Calculated properties

compound & symmetry & theory & remark & net spin moment [μB/atom] \\
\hline
CuMn$_2$O$_3$ & P-1 & r2SCAN+U & - & 0.00 \\
Nb3N2 & P-31m & r2SCAN meta-GGA & - & 0.00 \\
As$_6$CoFe$_5$Li$_6$ & C222 & r2SCAN meta-GGA & - & 0.00 \\
HfO$_3$Zn & Pca2$_1$ & r2SCAN meta-GGA & - & 0.00 \\
Bi$_2$CMg$_5$ & C2/m & r2SCAN+rVV10 & - & 0.00 \\
WOI2 & P-1 & r2SCAN+rVV10 & the magnetic order is undecided & 0.01 \\
AsNbO$_3$ & P2$_1$/m & r2SCAN+rVV10 & - & 0.00 \\
Al3B8 & Fmmm & r2SCAN meta-GGA & - & 0.00 \\
Sn(OH)Br & C2/m & r2SCAN+rVV10 & - & 0.00 \\
MoMn3Al2Ge2 & P-4m2 & r2SCAN meta-GGA & - & 0.28 \\
Mn$_3$MoN$_4$ & I-42m & r2SCAN meta-GGA & - & 0.00 \\
As$_4$Fe$_3$Zn$_3$ & Im-3m & r2SCAN+rVV10 & - & 0.00 \\